DFT results

When the reaction N-H* + Ru(EtCp)2 → N-Ru(EtCp)* + EtCpH (Ru(EtCp)2 = bis(ethylcyclopentadienyl)ruthenium) at a full inhibitor layer of phenol (bound by phenol → C6H5O* + H*; 1.7 per nm²) on NH2/NH-terminated amorphous Si3N4 (4.3 NH2/nm², 4.3 NH/nm²) (supercell area of 1.16 nm²) is calculated with r2SCAN+rVV10 (remark: one patch of a glass that a learned potential made; the slab has a lower form), the d_TS(H–C), reacting atoms is 1.34 Å, the d_TS(Ru–N), reacting atoms is 2.15 Å, the d_TS(N–H), reacting atoms is 1.39 Å, the transition-state Ru···C separation, minimum of 5 reacting pairs is 2.17 Å and the maximum reacting Ru-C separation at the transition state among 5 is 3.24 Å.
We ran transition-state theory on r2SCAN+rVV10 on the reaction C8H10N* + H2 → PhNMe2 + H* at a full inhibitor layer of N,N-dimethylaniline (bound by PhNMe2 → C8H10N* + ½ H2; 2.0 per nm²) on bare W(110) (1.48 nm² cell, gas at 10 Pa) (remark: this method missed its lab check on layers' densities and losses; other bonds change too) and found that its decadic logarithm of the reverse reaction rate constant, k in s⁻¹, at 250 °C is -2.2, its E_a,des of the gaseous product at 250 °C (Arrhenius) is 3.58 eV, its log10 of the pre-exponential factor for product desorption in s⁻¹ at 250 °C is 20.9 and its lg(k_des/s⁻¹) for gaseous product desorption, T = 250 °C is -13.5.